Computed values

[GGA-PBEsol] ordered Sn0.5Si0.5O2 in P-421m, No. 113, neutral tin vacancy, 24-atom cell, from the pure elements (remark: doubtful: the cell isn't fully relaxed): formation energy = 10.34 eV
[GGA-PBE] RhPtO4 in Cmmm, No. 65, neutral rhodium vacancy, 24-atom cell, from the pure elements (remark: doubtful: it includes the strain energy of another functional's geometry): formation energy = 3.99 eV
[PBE+D3] 4H-SiC, neutral carbon-on-silicon antisite (site 1 of 2), 32-atom cell, C-rich: formation energy = 3.28 eV
[r²SCAN] YSc2In2N5 in C2/m, No. 12, neutral scandium-on-indium antisite, 30-atom cell, from the pure elements: formation energy = -4.40 eV
[GGA-PBE] Ga2Te2S in Cc, neutral Ga vacancy (next to 2 S and 2 Te), 40-atom cell, from the pure elements: formation energy = 2.05 eV
[r2SCAN+D3(BJ)] 2H-TaSe2 in P63/mmc, neutral Se vacancy, 24-atom cell, Ta-rich: formation energy = 1.09 eV
[PET-OMAD-S (machine-learned potential)] ZrTaC2 in R-3m, No. 166, neutral zirconium vacancy, 28-atom cell, from the pure elements: formation energy = 6.70 eV
[GGA-PBEsol] FeCo2Ni in I-4m2, No. 119, neutral iron vacancy, 32-atom cell, from the pure elements (remark: doubtful): formation energy = 2.23 eV
[GGA-PBE] GeSb2Se2Te2 in R3m, No. 160, neutral selenium vacancy (next to 3 Sb), 28-atom cell, from the pure elements (remark: doubtful: it includes the strain energy of another functional's geometry): formation energy = 1.30 eV
[PET-OMat-S (machine-learned potential)] TaWMoS6 in Cm, neutral S vacancy (site 4 of 6), 27-atom cell, from the pure elements (remark: doubtful: it includes the strain energy of another functional's geometry): formation energy = 3.08 eV
[GGA-PBEsol] Ga4TeSeS2, neutral tellurium-on-selenium antisite in a sheet, 32-atom cell, from the pure elements: formation energy = 0.73 eV
[PBE+D3] Cd3SeTe2 in P3m1, No. 156, neutral cadmium vacancy (next to 3 Se and 1 Te), 24-atom cell, from the pure elements (remark: doubtful: it includes the strain energy of another functional's geometry): formation energy = 2.92 eV
[GGA-PBE] inverse Heusler Mn2RuSi, neutral ruthenium-on-manganese antisite (next to 4 Mn and 4 Si), 32-atom cell, from the pure elements (remark: doubtful): formation energy = -0.22 eV
[r²SCAN] CdHg2SeTe2 in P3m1, No. 156, neutral mercury vacancy (next to 1 Se and 3 Te), 24-atom cell, from the pure elements (remark: doubtful: it includes the strain energy of another functional's geometry): formation energy = 1.48 eV
[PBE+D3(BJ)] Sb2Se2Te in R-3m, No. 166, neutral tellurium-on-antimony antisite, under +1% of biaxial strain in the (0001) plane (on the ordered crystal's own axes), 35-atom cell, from the pure elements: formation energy = 1.07 eV
[GGA-PBE] cubic spinel ZnIn2S4, neutral lithium in an interstitial position, 28-atom cell, from the pure elements: formation energy = -0.56 eV